Calculated properties

amorphous In2O3, In atom (bonded to 5 O; 3.02 Å from the defect) at an O vacancy (charge +2; the missing O was bonded to 4 In; nearest metals In at 2.1 Å, In at 2.1 Å, In at 2.6 Å, In at 3.0 Å and In at 3.5 Å) | r2SCAN (remark: not checked against measurements; a learned potential made the glass; without the cell's charged background, about 0.2 eV higher per unit of positive charge; with the core hole its sign may differ) | initial-state In 1s core-level binding energy shift relative to the In average in the defect-free film: 0.43 eV | initial-state ΔBE(In 1s) vs. the same atom without the defect: 0.12 eV
MgO (magnesium oxide) (Fm3̄m, #225), B at the Mg position adjacent to Al at the Mg position, charge +2, Cs symmetry, atom: the defect's B, with 3 O and 3 Mg as neighbours | r2SCAN | highest local vibrational mode (LVM) frequency with only this atom allowed to move: 1017 cm⁻¹ | Einstein-oscillator wavenumber ν̃_E for one atom vibrating along its second-stiffest axis in an otherwise rigid lattice: 1008 cm⁻¹ | lowest principal Einstein frequency of the atom with the rest of the lattice held fixed: 650 cm⁻¹
amorphous HfO2 on amorphous SiO2, Hf atom (bonded to 5 O at 1.94 to 2.12 Å; 3.2 Å from the defect's centre; 1.4 Å into the amorphous HfO2 from the interface) at an O vacancy with added 2 H (charge +4; 0.3 Å into the amorphous HfO2 from the interface) in a stack | r2SCAN ΔSCF on HSE06 geometries (remark: atoms' shifts narrowly missed their lab check; one small model of the interface; includes a wider rearrangement of the stack; an unsure alignment; the passivant doesn't stay bonded at the defect; the frozen core made Hf's shifts 21% too large in test molecules) | Hf 4f binding energy shift with respect to the same atom without the defect: 1.40 eV
gas-phase dissociative electron attachment e⁻ + HfCp(NMe2) → HfCp + NMe2⁻ | CCSD(T)//ωB97X-D3(BJ) (remark: not checked against measurements; spin-contaminated) | thermochemical threshold E_th(0 K): 3.31 eV
zinc blende AlN with Be on 25% of the cation sites and Sn on 25% of the cation sites, stress-free, one quasi-random Al24Be12Sn12N48 cell | r2SCAN (remark: not checked against measurements) | relative energy with respect to the wurtzite phase: 29.6 meV per formula unit
Al₂O₃ on In₀.₅Ga₀.₅As(001) with As termination, added F atom (bonded to 1 Al at 1.77 Å; 0.5 Å into the amorphous Al2O3 from the interface) at an As dangling bond (backed by one Al, one Ga and one In) with added F (charge -2; 0.1 Å into the In0.5Ga0.5As from the interface) in a stack | PBEsol ΔSCF on HSE06 geometries (remark: atoms' shifts narrowly missed their lab check; one small model of the interface; the alloy is an ordered stand-in; the passivant doesn't stay bonded at the defect; the defect has rebonded away from its first site) | F 1s core-level energy below the In₀.₅Ga₀.₅As valence band maximum, with one-point calibration to experiment: 684.78 eV
acidic Hf–N hydrolysis of Hf(OH)₃-NHHf(OH)₃ (oxidized Hf nitride surface cluster) with H₃O⁺(aq), 3 further explicit waters, etchant at 1 mol/L, hydrolysis | LC-ωPBE-D3(BJ)/SMD//B3LYP-D4 (remark: this method missed its lab check; the change with temperature is unreliable; the vibrations don't confirm a saddle; the metal has fewer neighbors than in many solids, so may react far more easily than its film; the metal may hold too few waters; ωB97M-V's barriers on metals are below measured ones; forms with a further bridge, which can be much lower, were left out) | log10 of the Eyring rate constant per bond (s⁻¹) at 80 °C and 1 M etchant: 4.4 | log10 of the Eyring rate constant per bond (s⁻¹) at 160 °C and 1 M etchant: 6.1
diamond-cubic Ge (Fd-3m), Sb on Ge's site next to a vacancy of Ge, at the measured lattice, charge 0, spin 1/2, about Cs symmetry, nucleus: Ge with 4 Ge at 2.45 to 2.47 Å, 4.09 Å from the atom with the most spin | PBEsol on HSE06 geometries (remark: another electronic state than HSE06's) | net unpaired spin inside the atomic Voronoi polyhedron: 0.003 electrons
baddeleyite-type hafnium oxide, interstitial Li adjacent to N at the O position, charge -1, spin 1/2, on the O site with 4 Hf at a mean 2.20 Å, about C1 symmetry, nucleus: O with 4 Hf at 2.10 to 2.27 Å, 2.22 Å from the atom with the most spin | r2SCAN on HSE06 geometries (remark: this charge is never the stable one) | net unpaired spin inside the atomic Voronoi polyhedron: 0.079 electrons
IrH(CO)₄* → Ir(CO)₄* + H* on Ir(111) precovered with 5.8 NH/nm², 1.03 nm² cell | harmonic transition-state theory on r2SCAN+rVV10//rev-vdW-DF2 (remark: the same calculation in rev-vdW-DF2 missed its lab check on clean surfaces' barriers; the layer rearranges into a higher form than its reference, and a lower one may exist; an adsorbed state may be short-lived; may be too fast, as any rise to the separated fragments isn't counted) | lg(k_fwd/s⁻¹) at 200 °C: 12.1 | lg(k_fwd/s⁻¹) at 300 °C: 12.3 | lg(k_fwd/s⁻¹) at 400 °C: 12.5
OH-terminated m-ZrO₂(1̄11) (4.5 bridging OH nm⁻²), Zr atom (in C7H10NZr; bonded to N and 6 C, and to 2 O of the surface) of the adsorbed product of the step O-Zr(C5H5)(NMe2)2* → O-Zr(C5H5)(NMeCH2)* + HNMe2 (earlier: ZrCp(NMe2)3 binds at O-H and loses NMe2 as HNMe2), coverage 0.75 per nm² | PBEsol ΔSCF on r2SCAN+rVV10 geometries (remark: its lab check passed, but had no case like this; its calibration, in a metal, may not carry over; the product may have lower forms; less sure for a transition metal in a compound) | Zr 3d5/2 core-level binding energy (CLBE, from the surface's pre-adsorption vacuum level, aligned to one measured peak): 184.72 eV
α-cristobalite SiO₂(101) with a surface chlorine density of 4.9 nm⁻², etch step (*O)3SiCl + HF(g) + NH3(g) → (*O)2SiClF + *OH + NH3(g) (HF breaking the Si-O back bond, with NH3 as the proton's relay), 1.63 nm² cell | HSE06-D3(BJ)//r2SCAN+rVV10 with a CCSD(T) cluster correction (remark: r2SCAN+rVV10 missed its lab check on barriers; a better way to the gas may need less) | effective activation energy E_a,eff (largest rise from any state to any subsequent state, desorption included): 1.06 eV
zinc-blende CdTe (F-43m), Mo on Cd's site, net spin 3 μB at charge +1 and 4 μB at charge 0 | HSE06 (remark: such values missed their lab check) | emission linewidth at 0 K for electron capture by the +1 charge state: 0.12 eV | luminescence band width at 0 K for capture of a hole by the defect with charge 0: 0.13 eV
amorphous In-Zn mixed oxide with a molar In-to-Zn ratio of 1:3, O atom (bonded to 1 In and 3 Zn; 3.45 Å from the defect) at an O vacancy with one H 3.9 Å away (charge -1; as H on metal; the missing O was bonded to 1 In and 3 Zn; the metals nearest to the vacant site are Zn at 1.5 Å, Zn at 1.7 Å, Zn at 1.8 Å, Zn at 2.6 Å and Zn at 2.9 Å) | r2SCAN (remark: such values missed their lab check; a learned potential made the glass; metals trap two of the electrons, and in HSE06 such forms are almost never as stable as charge +1) | nuclear quadrupole coupling constant C_Q of ¹⁷O: -3.54 MHz | electric-field-gradient (EFG) asymmetry η: 0.32
adsorbed SiH₃N(CH₃)₂ → adsorbed SiH₂N(CH₃)₂ + adsorbed H on Ni/Si-terminated NiSi(111) bearing 1.9 Me-amd ligands per nm², 1.54 nm² cell, Me-amd: N,N'-dimethylacetamidinate | harmonic transition-state theory on optB88-vdW//rev-vdW-DF2 (remark: the same calculation in rev-vdW-DF2 missed its lab check on clean surfaces' barriers; the layer rearranges into a higher form than its reference, and a lower one may exist; an adsorbed state may be short-lived; the search may have missed a lower arrangement of the layer; may be too fast, as any rise to the separated fragments isn't counted) | lg(k_fwd/s⁻¹) at 200 °C: 9.4 | lg(k_fwd/s⁻¹) at 300 °C: 10.1 | lg(k_fwd/s⁻¹) at 400 °C: 10.6
ordered In₀.₂₅Al₀.₇₅P (P4̄3m, #215), Ag at the In position, an ordered alloy | DD-RSH-CAM | maximum stable charge state: 1 e | lower limit of the stable charge states: -2 e
W(110) with O chemisorbed in threefold hollow sites at θ_O = 0.5 ML, (2×1), etch step *W + *OH + HBr(g) → *W-Br + H2O(g) (HBr turning OH into H2O; once the site has reacted with 1 HBr), 1.13 nm² cell | r2SCAN+rVV10 (remark: other bonds change too) | d_W-Br (new bond, product): 2.63 angstrom
c-silicon, interstitial O adjacent to substitutional Se, in its lowest form at each charge | HSE06 | ΔE^f (q = 0, hydrostatic, ΔV/V_0 = -1.5%): 137 meV | ΔE^f (q = 0, hydrostatic, ΔV/V_0 = +1.5%): -138 meV | change in defect formation energy at -2% biaxial strain in the (001) plane, most favorable orientation, charge state 0: 90 meV | change in defect formation energy at +2% biaxial strain in the (001) plane, most favorable orientation, charge state 0: -323 meV | strain-induced shift in formation energy for the lowest-energy defect orientation, uniaxial stress along [110], -1% strain, q = 0: 6 meV | strain-induced shift in formation energy for the lowest-energy defect orientation, uniaxial stress along [110], +1% strain, q = 0: -119 meV
zinc blende ZnO with Sc on 8.33% of the cation sites and compensating vacancies on 4.17% of the cation sites, stress-free, one quasi-random Zn42Sc4O48 cell | r2SCAN+rVV10 | mean Bader net atomic charge on scandium: 2.04 e | mean Bader net atomic charge on zinc: 1.28 e | mean Bader net atomic charge on oxygen: -1.29 e
RuO2 (P42/mnm), rutile-type structure, in shear on (001) along [010], other stresses relaxed | RPBE | true shear stress τ at γ = 1.4%: 1.55 GPa | true shear stress τ at γ = 3.5%: 3.88 GPa | true shear stress τ at γ = 7%: 7.74 GPa | true shear stress τ at γ = 10.5%: 11.6 GPa | true shear stress τ at γ = 14%: 15.3 GPa | true shear stress τ at γ = 17.5%: 18.8 GPa
bulk SnF4 (I4/mmm), etch reaction SnF4(s) + Hdmae(g) → SnF3(dmae)(g) + HF(g) (dmae = 2-dimethylaminoethoxide) | r2SCAN+rVV10 | energy change of the overall reaction per etched atom: 1.24 eV
first intermediate in the aqueous cleavage of the Si-O bond of Si(OSiH3)(OH)2-OH (a cluster model of SiO2) by HF with H3PO4, 3 further explicit waters, etchant at 1 mol/L, its parts already together, associative path; at this point: adduct | B3LYP-D4/C-PCM | Si–O_LG distance (LG: leaving group): 1.694 angstrom | Si–F bond distance (new bond): 1.744 angstrom | angle between the newly bound group and the leaving group at the reaction center: 89 deg
bare monoclinic WO₃(001) substrate, ordered monolayer of the phosphonic acid C6H2F5O3P (R-PO(OH)2 → RPO3H* + H*, R = pentafluorophenyl, H* on a surface anion) | rev-vdW-DF2 (remark: not checked against measurements; a small difference, which magnifies errors; at one density or more, protons moved, so the layer isn't quite the equation's product) | ΔE per added molecule (1.84 → 3.69 molecules/nm², ΔE < 0 favorable): -2.2 eV
solution-phase reaction SiF₃(SiH₃) + HOCl → HCl + SiF₃(OSiH₃) (solvent: water), undissociated molecules at 1 mol/L in pure water, no explicit solvent | r2SCAN-D4/SMD//B3LYP-D4 (remark: checked against only a few measurements) | reaction Gibbs energy Δ_rG at 25 °C: -444.6 kJ/mol
wurtzite GaN (P63mc), Ca on Ga's site next to Mg on Ga's site, charge 0, spin 1, about C1 symmetry, nucleus: Ga with 4 N at 1.92 to 1.95 Å, 1.93 Å from the atom with the most spin | PBEsol on HSE06 geometries | net unpaired spin inside the atomic Voronoi polyhedron: -0.002 electrons
clean Ta(110), surface Ta atom (bonded to H and 10 Ta; level with the adsorbate-free surface's top heavy atom) beside reacted SiH2I2 (split into SiH (on Ta), H (on Ta) and 2 × I (on Ta)), coverage 0.81 per nm² | r2SCAN+rVV10 (remark: other products may be lower) | interatomic distance between bonded Ta and H atoms: 2.00 angstrom | length of the shortest tantalum–tantalum bond: 2.76 angstrom | upper end of the Ta–Ta bond-length range: 3.28 angstrom
OH⁻-induced Si-H bond rupture in the SiH(GeH₃)₂-H cluster of SiGe, with N(CH₃)₄⁺, in water, 3 further explicit waters, etchant at 1 mol/L, its parts already together, associative path | ωB97M-V/C-PCM//B3LYP-D4 (remark: this method missed its lab check) | ΔG of the reactant complex vs. separated reactants (25 °C): 37.7 kJ/mol | G_rel of the 1st TS (forming Si–O bond, 25 °C, zero at separated reactants): 36.9 kJ/mol | Gibbs free energy of the first intermediate (adduct) relative to the separated reactants at 25 °C: 2.3 kJ/mol | relative Gibbs energy ΔG of INT2 (bond cleaved, incoming group bound to the central atom, 25 °C, separated reactants as zero): 43.2 kJ/mol | ΔG_PC relative to isolated reactants (T = 25 °C): -70.1 kJ/mol
breaking of the Si-Ge bond in a cluster model of SiGe, Si(GeH₃)(OH)₂-GeH₃, on reaction with HF₂⁻ in the aqueous phase, 6 further explicit waters, etchant at 1 mol/L, associative path | ωB97M-V/SMD//B3LYP-D4 (remark: this method missed its lab check; the change with temperature is unreliable; ωB97M-V's barriers for Ge and SiGe are far above those from measured etch rates) | Gibbs free energy of activation ΔG‡ at 80 °C for the greatest climb from the reactants or any previously reached minimum: 60.2 kJ/mol | log10 of the Eyring rate constant per bond (s⁻¹) at 80 °C and 1 M etchant: 4.0
reaction Pt(MeCp)(CH3)3(g) + 10 H2(g) → Pt(s) + 9 CH4(g) | RPBE//rev-vdW-DF2 (remark: this method missed its lab check, putting depositions too far uphill) | ΔE_el for the reaction: -10.74 eV | reaction free energy at 200 °C with each gas at 1 bar: -8.42 eV | reaction free energy at 300 °C with each gas at 1 bar: -8.23 eV | reaction free energy at 400 °C with each gas at 1 bar: -8.00 eV
uncovered (110) surface of GeO₂ with the rutile structure, ordered monolayer of the amine C10H6F17N (R-NH2 → RNH2*, R = 1H,1H,2H,2H-perfluorodecyl), 2.8 molecules per nm², 1 per cell | rev-vdW-DF2 (remark: this kind of calculation missed its lab check; sensitive to the slab's thickness) | height of the monolayer's topmost atom above that of the uncoated surface, excluding hydrogen atoms: 10.6 angstrom
OsSi (osmium monosilicide) (Pm3̄m, #221), freestanding 3.95 nm thick membrane with (110) surface orientation, made, 19 atomic layers | PBEsol on rescaled r2SCAN geometries (remark: this method missed its lab check on elements' work functions) | work function Φ: 5.14 eV
water molecule added to amorphous gallium–zinc oxide (Ga:Zn = 1:1), either intact or as two hydroxyl groups, Fermi level at the conduction band minimum, against water vapour | HISS (remark: a learned potential made the glass; not checked against measurements, and a related check on crystals missed; without dispersion) | formation-energy standard deviation over sites beside voids, charge 0, dissociated as 2 OH: 0.50 eV | σ(E_f) over sites next to voids, molecular form, q = 0: 0.20 eV